Computed values

formula	system	theory	remark	result
a-In₂O₃	In atom (bonded to 6 O; 2.37 Å from the defect) at an O vacancy holding one H (charge +1; as H on metal; the missing O was bonded to 4 In; nearest metals In at 2.3 Å, In at 2.4 Å, In at 2.5 Å, In at 2.5 Å and In at 3.0 Å)	r2SCAN	such values missed their lab check, which had only other elements; a learned potential made the glass; the sign means little, as η is near 1	¹¹⁵In nuclear quadrupole coupling constant (C_Q) 97 MHz; η (EFG) 0.96
amorphous In-Zn oxide (In:Zn = 1:2)	In atom (bonded to 5 O; 3.61 Å from the defect) at an O vacancy (charge +2; the missing O was bonded to 2 In and 2 Zn; nearest metals Zn at 2.2 Å, In at 2.5 Å, In at 2.6 Å, Zn at 2.7 Å and Zn at 3.1 Å)	LAK on r2SCAN geometries	such values missed their lab check, which had only other elements; a learned potential made the glass	¹¹⁵In nuclear quadrupole coupling constant (C_Q) -76 MHz
amorphous In-Zn oxide (In:Zn = 2:1)	In atom (bonded to 6 O at 2.08 to 2.32 Å), defect-free, quenched sample 8	LAK on r2SCAN geometries	such values missed their lab check, which had only other elements; a learned potential made the glass	¹¹⁵In nuclear quadrupole coupling constant (C_Q) -87 MHz
amorphous In-Ga-Zn-O (In:Ga:Zn = 3:1:1)	In atom (bonded to 6 O at 2.05 to 2.38 Å), defect-free quenched configuration #8	LAK on r2SCAN geometries	such values missed their lab check, which had only other elements; a learned potential made the glass	¹¹⁵In nuclear quadrupole coupling constant (C_Q) 180 MHz
amorphous In-Ga-Zn-O (In:Ga:Zn = 5:1:6)	In atom (bonded to 5 O at 2.05 to 2.35 Å), defect-free quenched configuration #5	r2SCAN with semicore states	such values missed their lab check, which had only other elements; a learned potential made the glass	¹¹⁵In nuclear quadrupole coupling constant (C_Q) -237 MHz
amorphous indium zinc oxide with an atomic In:Zn ratio of 1:5	In atom (with a share of the trapped electrons; neighbours O at 2.17, 2.17, 2.22 and 2.32 Å; nearest metal Zn at 2.74 Å; 2.77 Å from the defect) at interstitial H (charge -1; as a hydroxyl; nearest metals Zn at 2.4 Å, Zn at 2.5 Å, Zn at 2.7 Å, Zn at 2.8 Å and In at 2.8 Å)	LAK on r2SCAN geometries	such values missed their lab check, which had only other elements; a learned potential made the glass; it may ionize in a larger cell; metals trap two of the electrons, and in HSE06 such forms are almost never as stable as charge +1; includes a lasting rearrangement of the glass	¹¹⁵In nuclear quadrupole coupling constant (C_Q) 149 MHz; η (EFG) 0.72
amorphous In-Ga-Zn-O (In:Ga:Zn = 2:1:3)	In atom (bonded to 4 O; 3.44 Å from the defect) at interstitial H (charge -1; as H on metal; nearest metals Zn at 1.9 Å, In at 1.9 Å, Zn at 2.1 Å, Zn at 2.2 Å and In at 3.4 Å)	HSE06 on r2SCAN geometries	such values missed their lab check, which had only other elements; a learned potential made the glass; usually not the lowest form at this charge; includes a lasting rearrangement of the glass	¹¹⁵In nuclear quadrupole coupling constant (C_Q) -303 MHz
amorphous In-Ga oxide (In:Ga = 1:2)	In atom (bonded to 6 O; 3.75 Å from the defect) at an O vacancy (charge +2; the missing O was bonded to 2 In and 1 Ga; nearest metals Ga at 2.2 Å, In at 2.5 Å, Ga at 2.5 Å, In at 2.9 Å and In at 3.5 Å)	LAK on r2SCAN geometries	such values missed their lab check, which had only other elements; a learned potential made the glass	¹¹⁵In nuclear quadrupole coupling constant (C_Q) 185 MHz
amorphous indium gallium oxide with an atomic In:Ga ratio of 3:1	In atom (bonded to 6 O at 2.11 to 2.28 Å), defect-free quenched configuration #5	LAK on r2SCAN geometries	such values missed their lab check, which had only other elements; a learned potential made the glass; the sign means little, as η is near 1	¹¹⁵In nuclear quadrupole coupling constant (C_Q) -178 MHz
amorphous indium gallium oxide with an atomic In:Ga ratio of 1:5	In atom (neighbours O at 2.12, 2.14, 2.14, 2.16, 2.22 and 2.43 Å; nearest metal Ga at 3.09 Å; 3.91 Å from the defect) at interstitial H (charge +1; as a hydroxyl; nearest metals Ga at 2.5 Å, Ga at 2.6 Å, In at 2.8 Å, Ga at 2.8 Å and Ga at 2.8 Å)	LAK on r2SCAN geometries	such values missed their lab check, which had only other elements; a learned potential made the glass; includes a lasting rearrangement of the glass	¹¹⁵In nuclear quadrupole coupling constant (C_Q) 279 MHz; η (EFG) 0.02
amorphous indium zinc oxide with an atomic In:Zn ratio of 5:1	In atom (bonded to 6 O at 2.06 to 2.61 Å), defect-free quenched configuration #5	LAK on r2SCAN geometries	such values missed their lab check, which had only other elements; a learned potential made the glass	¹¹⁵In nuclear quadrupole coupling constant (C_Q) 333 MHz
amorphous In-Ga-Zn oxide (In:Ga:Zn = 10:1:1)	In atom (bonded to 5 O and 1 H; to 5 O without the defect; 2.02 Å from the defect) at two interstitial H from a split H2 (charge 0; as one H on metal and a hydroxyl; the metals nearest to either H are In at 1.9 Å, In at 2.0 Å, In at 2.5 Å, In at 2.6 Å and In at 2.7 Å)	HSE06 on r2SCAN geometries	such values missed their lab check, which had only other elements; a learned potential made the glass; the sign means little, as η is near 1	¹¹⁵In nuclear quadrupole coupling constant (C_Q) -223 MHz
amorphous In-Ga-Zn-O (In:Ga:Zn = 1:4:1)	In atom (bonded to 5 O at 2.08 to 2.20 Å), defect-free quenched configuration #6	r2SCAN with semicore states	such values missed their lab check, which had only other elements; a learned potential made the glass; the sign means little, as η is near 1	¹¹⁵In nuclear quadrupole coupling constant (C_Q) 175 MHz
amorphous In-Ga-Zn-O (In:Ga:Zn = 3:2:1)	In atom (with a share of the trapped electrons; neighbours O at 2.19, 2.25, 2.27 and 2.27 Å; nearest metal In at 2.98 Å; 2.76 Å from the defect) at interstitial H (charge -1; as a hydroxyl; nearest metals Ga at 2.5 Å, Ga at 2.6 Å, Ga at 2.6 Å, In at 2.8 Å and In at 2.8 Å)	r2SCAN	such values missed their lab check, which had only other elements; a learned potential made the glass; it may ionize in a larger cell; metals trap two of the electrons, and in HSE06 such forms are almost never as stable as charge +1; includes a lasting rearrangement of the glass; the sign means little, as η is near 1	¹¹⁵In nuclear quadrupole coupling constant (C_Q) 132 MHz; η (EFG) 0.93
amorphous In-Ga-Zn-O (In:Ga:Zn = 2:1:2)	In atom (bonded to 5 O; 3.93 Å from the defect) at an O vacancy holding one H (charge -1; as H on metal; the missing O was bonded to 1 In, 1 Ga and 1 Zn; nearest metals Ga at 1.5 Å, Zn at 1.9 Å, In at 2.0 Å, Zn at 3.4 Å and Zn at 3.7 Å)	HSE06 on r2SCAN geometries	such values missed their lab check, which had only other elements; a learned potential made the glass; it may ionize in a larger cell; metals trap two of the electrons, and in HSE06 such forms are almost never as stable as charge +1	¹¹⁵In nuclear quadrupole coupling constant (C_Q) 83 MHz
amorphous indium zinc oxide with an atomic In:Zn ratio of 1:1	In atom (neighbours O at 2.08, 2.17, 2.22, 2.34 and 2.36 Å; H at 1.83 Å; nearest metal Zn at 2.91 Å; 1.83 Å from the defect) at interstitial H (charge -1; as H on metal; nearest metals In at 1.8 Å, In at 1.9 Å, Zn at 2.9 Å, Zn at 3.0 Å and Zn at 3.2 Å)	HSE06 on r2SCAN geometries	such values missed their lab check, which had only other elements; a learned potential made the glass; usually not the lowest form at this charge	¹¹⁵In nuclear quadrupole coupling constant (C_Q) -219 MHz; η (EFG) 0.81
amorphous In-Ga-Zn-O (In:Ga:Zn = 2:3:1)	In atom (bonded to 6 O at 2.09 to 2.45 Å), defect-free quenched configuration #5	r2SCAN with semicore states	such values missed their lab check, which had only other elements; a learned potential made the glass	¹¹⁵In nuclear quadrupole coupling constant (C_Q) 305 MHz
amorphous In-Ga-Zn-O (In:Ga:Zn = 3:1:2)	In atom (bonded to 5 O; to 6 O without the defect; 2.09 Å from the defect) at an O vacancy with one H 2.8 Å away (charge -1; as H on metal; the missing O was bonded to 2 In, 1 Ga and 1 Zn; the metals nearest to the vacant site are In at 1.5 Å, In at 2.1 Å, Zn at 2.2 Å, Ga at 2.2 Å and Ga at 3.4 Å)	LAK on r2SCAN geometries	such values missed their lab check, which had only other elements; a learned potential made the glass; metals trap two of the electrons, and in HSE06 such forms are almost never as stable as charge +1	¹¹⁵In nuclear quadrupole coupling constant (C_Q) 166 MHz
amorphous indium gallium oxide with an atomic In:Ga ratio of 1:1	In atom (bonded to 6 O; 2.24 Å from the defect) at an O vacancy (charge +2; the missing O was bonded to 1 In and 2 Ga; nearest metals In at 2.2 Å, Ga at 2.4 Å, Ga at 2.8 Å, In at 2.9 Å and In at 3.4 Å)	HSE06 on r2SCAN geometries	such values missed their lab check, which had only other elements; a learned potential made the glass; includes a lasting rearrangement of the glass	¹¹⁵In nuclear quadrupole coupling constant (C_Q) 229 MHz
amorphous In-Ga-Zn-O (In:Ga:Zn = 5:1:3)	In atom (bonded to 5 O; 3.57 Å from the defect) at an O vacancy holding one H (charge +1; as H on metal; the missing O was bonded to 4 In; nearest metals In at 2.0 Å, In at 2.0 Å, In at 2.3 Å, In at 3.6 Å and In at 3.6 Å)	LAK on r2SCAN geometries	such values missed their lab check, which had only other elements; a learned potential made the glass	¹¹⁵In nuclear quadrupole coupling constant (C_Q) -331 MHz
a-InGaZnO₄	In atom (with a share of the trapped electrons; neighbours O at 2.06, 2.20 and 2.30 Å; nearest metal Zn at 2.64 Å; 3.51 Å from the defect) at interstitial H (charge -1; as a hydroxyl; nearest metals Ga at 2.6 Å, Ga at 2.7 Å, In at 2.9 Å, Ga at 3.0 Å and Ga at 3.4 Å)	r2SCAN	such values missed their lab check, which had only other elements; a learned potential made the glass; metals trap two of the electrons, and in HSE06 such forms are almost never as stable as charge +1; includes a lasting rearrangement of the glass	¹¹⁵In nuclear quadrupole coupling constant (C_Q) 390 MHz; η (EFG) 0.80
amorphous indium gallium oxide with an atomic In:Ga ratio of 2:1	In atom (bonded to 6 O at 2.06 to 2.53 Å), defect-free quenched configuration #3	r2SCAN with semicore states	such values missed their lab check, which had only other elements; a learned potential made the glass; the sign means little, as η is near 1	¹¹⁵In nuclear quadrupole coupling constant (C_Q) 195 MHz
amorphous In-Ga-Zn-O (In:Ga:Zn = 4:1:1)	In atom (neighbours O at 2.10, 2.12, 2.15 and 2.23 Å; H at 1.84 Å; nearest metal In at 3.17 Å; 1.84 Å from the defect) at an O vacancy holding two H (charge 0; as two H on metals; the missing O was bonded to 3 In and 1 Zn; nearest metals In at 2.2 Å, Zn at 2.2 Å, In at 2.3 Å, In at 2.5 Å and Ga at 3.2 Å)	HSE06 on r2SCAN geometries	such values missed their lab check, which had only other elements; a learned potential made the glass	¹¹⁵In nuclear quadrupole coupling constant (C_Q) 321 MHz; η (EFG) 0.72
amorphous indium zinc oxide with an atomic In:Zn ratio of 1:3	In atom (bonded to 5 O; 3.52 Å from the defect) at an O vacancy with one H 3.4 Å away (charge -1; as H on metal; the missing O was bonded to 4 Zn; the metals nearest to the vacant site are In at 1.8 Å, Zn at 1.9 Å, Zn at 1.9 Å, Zn at 2.7 Å and Zn at 3.1 Å)	HSE06 on r2SCAN geometries	such values missed their lab check, which had only other elements; a learned potential made the glass; it may ionize in a larger cell; metals trap two of the electrons, and in HSE06 such forms are almost never as stable as charge +1; the sign means little, as η is near 1	¹¹⁵In nuclear quadrupole coupling constant (C_Q) 278 MHz